Simulation summary

r²SCAN predicts that B3 Pd1 in P1, no. 1 has a mass per unit volume of 6.18 g/cc, an energy relative to the most stable decomposition products of 55 meV per atom, an E_coh of 5.72 eV/atom and a density of states at the Fermi level of 0.12 per eV per atom. HSE gives Br6 Cs2 Er1 In1 in P2_1/c, no. 14 (remark: 4f levels left out) a calculated energy band gap of 3.78 eV. PBEsol+DMFT at 600 K with a fixed double counting, paramagnetic predicts that Fe5 Si3 in Cmmm, no. 65 (double counting: fixed, bands: pbesol, kelvin: 600) has a DMFT-calculated electronic gap of the paramagnet of 0.0 eV, a largest long-time local moment (z component, paramagnetic DMFT) of 2.29 μB and a maximum instantaneous local moment along a single axis (DMFT) of 2.56 μB. In the lab, Fe5 Si3 (P63/mcm) shows a band gap of 0 eV (metallic, no gap). r²SCAN predicts that Cr3 Tb1 Te3 in P-3m1, no. 164 has a shear modulus of 25 GPa and an E of 66 GPa. r²SCAN+rVV10 gives Fe1 Ge1 S2 in C2/c, no. 15 a magnetic moment per atom of 0.00 μB per atom. HSE gives Cu3 Ga1 Ir6 Pt2 S16 in I-42m, no. 121 an E of 145 GPa, a shear modulus of 56 GPa and a bulk modulus of 117 GPa. r²SCAN predicts that Ge1 Ir6 in R-3, no. 148 has a mass per unit volume of 20.34 g/cc, an energy relative to the most stable decomposition products of 159 meV per atom, an E_coh of 6.60 eV/atom and a density of states at the Fermi level of 0.89 per eV per atom. r²SCAN+rVV10 gives O6 Sn2 Zr1 in Pca2_1, no. 29 a magnetic moment per atom of 0.00 μB per atom. r²SCAN predicts that Co3 Si1 Ta2 in Cmcm, no. 63 (remark: the magnetic order is undecided) has a max. atomic moment of 0.69 μB, a spontaneous magnetization of 0.00 T, a magnitude of the spin polarisation of the Fermi-level density of states of 0.00 % and a FM stabilisation energy against the most favourable competing order of -2 meV per magnetic atom. HSE gives La2Re3O9 in Imma a formation energy per atom of -2.18 eV/atom. r²SCAN gives Be1 Co1 Pd1 in I4mm, no. 107 a mass per unit volume of 8.59 g/cc, an E_coh of 4.41 eV/atom and a density of states at the Fermi level of 0.31 per eV per atom. r²SCAN+rVV10 gives Hf1 In1 Te5 Y1 in P-1, no. 2 a V/N of 34.4 Å3/atom. r²SCAN predicts that Mn3 Sb1 Ti2 in P-3m1, no. 164 has a K0 of 93 GPa. r²SCAN gives BeB2O4 in Pna21 a K0 of 206 GPa. r²SCAN+U+rVV10 gives Co2 O5 Sb2 in I4_1/a, no. 88 a mass per unit volume of 5.94 g/cc. r²SCAN+DMFT at 600 K with a fixed double counting gives B2 Co1 Mo2 in P4/mbm, no. 127 (double counting: fixed, bands: r2scan, kelvin: 600) a magnetic-ion contribution to the states at the poorer edge of the DMFT gap (0 if there is no gap or a wide band sets it) of 0.00 %. a study of an altermagnet's splitting in HSE06 (with r²SCAN+U+rVV10's k-mesh correction) predicts that FeBr3 in R-3c (remark: from a coarse k-mesh) has an average altermagnetic spin splitting (HSE06) of 0.037 eV. AMSET (on r²SCAN's bands) gives chalcopyrite cadmium silicon arsenide in I-42d, no. 122 (light: lamp, lifetime: 1, gap: G0W0, bands: semilocal) an electron mobility in the cell of 2408.6 cm2/V·s and a μh in the photovoltaic cell of 357.7 cm2/V·s. r²SCAN predicts that chalcopyrite copper gallium disulfide in I-42d, no. 122 has a calculated energy band gap of 1.25 eV. As measured, it has a band gap of 2.46 eV (single crystal, 110 K, direct, A transition, E parallel c, stoichiometric yellow crystal, reflection). r²SCAN predicts that Cu2 O4 Sr3 in R-3m, no. 166 has a V/N of 14.5 Å3/atom. r²SCAN gives C1 Y5 in P-6m2, no. 187 a mass per unit volume of 4.47 g/cc, an energy relative to the most stable decomposition products of 193 meV per atom, an E_coh of 4.72 eV/atom and a density of states at the Fermi level of 0.44 per eV per atom. r²SCAN predicts that PdSi6 in P-3m1 has a formation energy per atom of -0.10 eV/atom. HSE gives B1 C2 Li1 O6 in I-42d, no. 122 a calculated Eg^dir of 7.17 eV. r²SCAN gives Ag5 Hg1 Ti1 in P4/nmm, no. 129 a mass per unit volume of 10.56 g/cc, an energy relative to the most stable decomposition products of 8 meV per atom, an E_coh of 2.81 eV/atom and a density of states at the Fermi level of 0.37 per eV per atom. r²SCAN+rVV10 predicts that Nb1 Ru1 Te6 W1 in P2_1, no. 4 has a V/N of 26.8 Å3/atom. r²SCAN predicts that the (301) surface of Fe4Pt3Ga in I4/mmm has a surface energy σ of 2.05 J m⁻². r²SCAN+U+rVV10 predicts that Cs2CuO2 in P6/mmm has a max. atomic moment of 0.49 μB, a spontaneous magnetization of 0.00 T, a magnitude of the spin polarisation of the Fermi-level density of states of 0.00 % and a FM stabilisation energy against the most favourable competing order of -26 meV per magnetic atom. r²SCAN+U predicts that O4 Si1 V2 in Fd-3m, no. 227 (remark: not an altermagnet) has a maximum spin polarization of the current over all directions of 0.00 %, a maximal altermagnetic spin-splitting energy of 0.00 eV and an avg. altermagnetic splitting ΔE_avg of 0.000 eV. r²SCAN predicts that Ba2 Ge1 in Fm-3m, no. 225 has a mass per unit volume of 4.47 g/cc, an energy relative to the most stable decomposition products of 37 meV per atom and an E_coh of 3.25 eV/atom. r²SCAN+rVV10 predicts that the (121) face of Co4 Pd1 in I4/m, no. 87 has a WF of 4.97 eV. r²SCAN predicts that Cu4 Si3 in R-3m, no. 166 has a formation energy per atom of 0.01 eV/atom. r²SCAN predicts that B6 F40 Mg3 Si4 in C2, no. 5 has a V/N of 13.8 Å3/atom.